{"formula": "AcBi2", "sg": "C2/m, No. 12", "xc": "r²SCAN+rVV10", "cell volume per atom [Å^3/atom]": 36}
{"formula": "Ba3TaNb5Si4O26", "sg": "Cm", "xc": "DFT (r2SCAN)", "formation enthalpy [eV atom⁻¹]": -3.1}